Simulation summary

Compound	Symmetry	System	Method	Remark	Result
BAlNP (11-20)	R3m, no. 160	9.5 Å film	DFT (PBEsol)	-	mean distance to the nearest neighbour 1.715 Å; distance between the film's outermost nuclei 8.404 Å; shortest distance between two atoms 1.424 Å
In2Ga3Sb5 (100)	Imm2, no. 44	6.7 Å film	r2SCAN meta-GGA	-	mean distance to the nearest neighbour 2.690 Å; distance between the film's outermost nuclei 5.197 Å; shortest distance between two atoms 2.632 Å
Nb2GeS (010)	Imm2, no. 44	6.9 Å film	DFT (PBEsol)	-	mean distance to the nearest neighbour 2.508 Å; distance between the film's outermost nuclei 5.702 Å; shortest distance between two atoms 2.460 Å
NaSb (001)	P21/c, no. 14	5.6 Å film	DFT (PBE)	-	mean distance to the nearest neighbour 3.041 Å; distance between the film's outermost nuclei 3.996 Å; shortest distance between two atoms 2.905 Å
HfZrV2S8	-	isolated sheet	DFT (PBE)	-	mean distance to the nearest neighbour 2.418 Å; height between the outermost atoms 2.945 Å; lattice constant a 5.999 Å; lattice constant b 6.968 Å; mean distance from Hf to its 6 nearest neighbours 2.532 Å; mean distance from Zr to its 6 nearest neighbours 2.546 Å
CoPd	P-6m2	(11-20) surface, 9.3 Å film	DFT (PBEsol)	-	mean distance to the nearest neighbour 2.435 Å; distance between the film's outermost nuclei 8.106 Å; shortest distance between two atoms 2.296 Å
wurtzite zinc(II) selenide (10-10)	-	3.4 Å film	DFT (PBEsol)	-	mean distance to the nearest neighbour 2.369 Å; distance between the film's outermost nuclei 1.675 Å; shortest distance between two atoms 2.369 Å
Pt2SSe3	Pm, no. 6	isolated sheet, 2 layers	r²SCAN+D3(BJ)	-	mean distance to the nearest neighbour 2.453 Å; height between the outermost atoms 8.083 Å; mean spacing of the layers 5.372 Å
Zr3WRu2Si3 (010)	Amm2, no. 38	5.9 Å film	DFT (PBE)	-	mean distance to the nearest neighbour 2.566 Å; distance between the film's outermost nuclei 4.502 Å; shortest distance between two atoms 2.412 Å
AuIn	-	(110) film, about 8 Å thick, with Cu for the outermost Au	DFT (PBEsol)	-	mean distance to the nearest neighbour 2.825 Å; height between the outermost atoms 5.167 Å; distance from a replaced site to the nearest atom of the rest of the film 2.728 Å
L12 NbCo3 (111)	Pm-3m, no. 221	6.2 Å film	DFT (PBEsol)	-	mean distance to the nearest neighbour 2.489 Å; distance between the film's outermost nuclei 4.104 Å; shortest distance between two atoms 2.482 Å
LiAg	-	(110) film, about 11 Å thick, with Y for the outermost Li	DFT (PBE)	-	mean distance to the nearest neighbour 2.745 Å; height between the outermost atoms 10.57 Å; distance from a replaced site to the nearest atom of the rest of the film 2.926 Å
CdIn (110)	P4/nmm, no. 129	6.7 Å film	DFT (PBEsol)	-	mean distance to the nearest neighbour 3.122 Å; distance between the film's outermost nuclei 4.993 Å; shortest distance between two atoms 3.035 Å
BGaAlP3 (010)	Imm2, no. 44	3.6 Å film	DFT (PBEsol)	-	mean distance to the nearest neighbour 2.101 Å; distance between the film's outermost nuclei 3.734 Å; shortest distance between two atoms 1.904 Å
Mg2Cu3Si (10-10)	P63/mmc, no. 194	8.6 Å film	r2SCAN meta-GGA	-	mean distance to the nearest neighbour 2.520 Å; distance between the film's outermost nuclei 7.211 Å; shortest distance between two atoms 2.345 Å
AgCuSn	I4/mmm	(001) surface, 6.6 Å film	DFT (PBEsol)	-	mean distance to the nearest neighbour 2.766 Å; distance between the film's outermost nuclei 4.562 Å; shortest distance between two atoms 2.727 Å
Co2ZrSi2 (100)	I4/mmm, no. 139	3.7 Å film	DFT (PBEsol)	-	mean distance to the nearest neighbour 2.304 Å; distance between the film's outermost nuclei 2.441 Å; shortest distance between two atoms 2.206 Å
Sc3AlN4 (11-20)	R-3m, no. 166	7.8 Å film	DFT (PBE)	-	mean distance to the nearest neighbour 2.081 Å; distance between the film's outermost nuclei 6.259 Å; shortest distance between two atoms 1.941 Å
CrVO4 (chromium orthovanadate)	I41md, no. 109	(110) facet, 6.8 Å film	DFT (PBE)	-	mean distance to the nearest neighbour 1.811 Å; distance between the film's outermost nuclei 6.405 Å; shortest distance between two atoms 1.716 Å
Sc2GaAlN4 (110)	P4/mmm, no. 123	10.8 Å film	DFT (PBEsol)	-	mean distance to the nearest neighbour 2.083 Å; distance between the film's outermost nuclei 8.704 Å; shortest distance between two atoms 1.986 Å
Ta2NbAl9	C2/m	(100) surface, 13.6 Å film	DFT-LDA	-	mean distance to the nearest neighbour 2.655 Å; distance between the film's outermost nuclei 11.83 Å; shortest distance between two atoms 2.589 Å
CaSb2 (calcium diantimonide)	Cmcm, no. 63	(100) facet, 9.1 Å film	DFT (PBEsol)	-	mean distance to the nearest neighbour 2.993 Å; distance between the film's outermost nuclei 6.934 Å; shortest distance between two atoms 2.863 Å
Hf2TiC3 (10-10)	P-3m1, no. 164	5.5 Å film	r2SCAN meta-GGA	-	mean distance to the nearest neighbour 2.069 Å; distance between the film's outermost nuclei 4.162 Å; shortest distance between two atoms 1.984 Å
Z phase (NbCrN)	-	(100) facet, 4.5 Å film	DFT (PBEsol)	doubtful	mean distance to the nearest neighbour 1.962 Å; distance between the film's outermost nuclei 3.114 Å; shortest distance between two atoms 1.892 Å
wurtzite indium(III) arsenide (11-20)	P63mc, no. 186	8.6 Å film	r2SCAN meta-GGA	-	mean distance to the nearest neighbour 2.616 Å; distance between the film's outermost nuclei 6.951 Å; shortest distance between two atoms 2.599 Å
ZnInAlO4	R3m	(11-20) surface, 8.2 Å film	DFT (PBE)	-	mean distance to the nearest neighbour 1.924 Å; distance between the film's outermost nuclei 6.854 Å; shortest distance between two atoms 1.783 Å
HfZr2CN2 (10-10)	P-3m1, no. 164	11.2 Å film	DFT (PBEsol)	-	mean distance to the nearest neighbour 2.171 Å; distance between the film's outermost nuclei 9.932 Å; shortest distance between two atoms 2.016 Å
PdAu	-	thin (110)-oriented layer, about 10 Å thick ({100} on the underlying cubic axes), with Pt for the outermost Au	DFT (PBEsol)	-	mean distance to the nearest neighbour 2.748 Å; height between the outermost atoms 7.912 Å; distance from a replaced site to the nearest atom of the rest of the film 2.709 Å
rutile VO2	P42/mnm	(001) surface, 4.2 Å film	DFT (PBEsol)	-	mean distance to the nearest neighbour 1.805 Å; distance between the film's outermost nuclei 2.719 Å; shortest distance between two atoms 1.797 Å
Hf3ZrO8	Immm	(010) surface, 6.9 Å film	DFT (PBE)	-	mean distance to the nearest neighbour 1.996 Å; distance between the film's outermost nuclei 6.370 Å; shortest distance between two atoms 1.919 Å
TaC (tantalum monocarbide)	-	thin (110)-oriented layer, about 8 Å thick, with Zr for the outermost Ta	DFT (PBEsol)	-	mean distance to the nearest neighbour 2.168 Å; height between the outermost atoms 6.222 Å; distance from a replaced site to the nearest atom of the rest of the film 2.185 Å
GaSb (gallium(III) antimonide)	-	(110) facet, 10.8 Å film	r2SCAN meta-GGA	-	mean distance to the nearest neighbour 2.642 Å; distance between the film's outermost nuclei 9.195 Å; shortest distance between two atoms 2.622 Å